Calculated properties

formula; space group; system; method; remark; result
β-Si3N4; P63/m; C substituting for N (CN), charge 0, spin 1/2, on the N site with 3 Si at a mean 1.73 Å, about C3h symmetry, nucleus: C with 3 Si at 1.81 Å, part of the defect and with the most spin; PBEsol on HSE06 geometries; -; "carbon-13 contact hyperfine coupling 44.7 MHz; ¹³C anisotropic hyperfine parameter b (A∥ = a + 2b) 59.0 MHz; atomic spin population (Voronoi partitioning) 0.654 electrons"
Si-O bond scission in Si(OH)3-OGa(OH)2(H2O) (Ga silicate cluster model) by aqueous F⁻; -; associative attack at 1 molar etchant, with 3 more water molecules included explicitly; ωB97M-V/SMD//B3LYP-D4; "this method missed its lab check; a lower path may exist; the metal has fewer neighbors than in many solids, so may react far more easily than its film; the metal may hold too few waters; forms with a further bridge, which can be much lower, were left out"; "gas-phase ΔE_el part of the activation Gibbs energy at 25 °C 28.7 kJ/mol; continuum solvation contribution to ΔG‡ at 25 °C 46.2 kJ/mol; ZPE contribution to ΔG‡ at 25 °C -3.6 kJ/mol; thermal enthalpy correction to ΔG‡ (excluding ZPE) at 25 °C 0.6 kJ/mol; −TΔS‡ at 25 °C -3.2 kJ/mol"